Within PET-OMAD-S+D3(BJ) (machine-learned potential), InGa2Te3 (space group C2/m) is found to have a bulk elastic modulus of 31 GPa.
A neutral sodium vacancy defect (site 1 of 2) in Br₆MnNa₂Pb (space group R3) (30-atom cell) was studied in r2SCAN+rVV10, where its total spin magnetic moment of the cell equals 14 Bohr magnetons and its largest on-site spin moment equals 4.572 Bohr magnetons.
Within SG4, the (110) AuGa surface (space group Pnma) (6.2 Å film) (remark: doubtful: it includes the strain energy of another functional's geometry) is found to have an E_surf of 0.97 J m⁻².
MgPt₂Sc₂ (space group P4/mbm) was studied in PET-OMAD-S (machine-learned potential), where its bulk elastic modulus equals 109 GPa.
Within SG4, the (100) surface of CaPtCuGa2 (space group P4/nmm) (6.4 Å film) (remark: doubtful: it includes the strain energy of another functional's geometry) is found to have an E_surf of 1.17 J m⁻².
A neutral antimony vacancy defect (site 1 of 2) in AsIn₅Sb₄ (space group C2/m) (30-atom cell, from the pure elements) was studied in HSE06 (remark: doubtful: it includes the strain energy of another functional's geometry), where its energy of formation equals 0.07 eV.
Within r2SCAN+SOC, a gallium dopant on a boron site in platinum monoboride (PtB) (space group R3̄m) (1 in 14) is found to have a substitutional energy of 0.65 eV.
Ru substituting for Ti in tetragonal SrTiO3 (space group I4/mcm) (1 in 8) was studied in HSE06, where its calculated highest occupied to lowest unoccupied eigenvalue gap equals 1.292 eV, its total spin magnetic moment of the cell equals 2 Bohr magnetons and its largest on-site spin moment equals 1.507 Bohr magnetons.